Calculations on MgLiP (P-62m) with WC (remark: doubtful: the gap is so narrow that the bands may be inverted) yield a harmonic mean of the directional hole effective masses of 0.323 m₀.
Calculations on MgZn2O3 (Cmc21) (+3% (001) biaxial strain) with PBEsol (remark: doubtful: the differences between the cells may be largely numerical noise or rounding) yield a harmonic mean of the directional hole effective masses of 0.720 m₀.